First-principles data

We ran LAK on r2SCAN geometries on an O atom (neighbours Zn at 1.89 Å (which has 4 O), Zn at 1.92 Å (4 O), Zn at 1.95 Å (4 O); 2.45 Å from the defect) at an O vacancy (charge +1; the missing O was bonded to 2 Ga and 2 Zn; nearest metals Ga at 1.7 Å, Zn at 2.4 Å, Zn at 2.7 Å, Ga at 2.9 Å and Zn at 3.3 Å) in a-GaZnO (Ga:Zn = 1:2) (remark: not checked against measurements; a learned potential made the glass; it may ionize in a larger cell; this form is never the stable one in HSE06) and found that its ¹⁷O isotropic hyperfine coupling constant is -48.8 MHz, its ¹⁷O hyperfine coupling A_xx (smallest-magnitude principal value) is -38.7 MHz, its principal ¹⁷O HFCC (middle in magnitude) is -39.0 MHz and its ¹⁷O hyperfine principal value (largest in magnitude) is -68.8 MHz.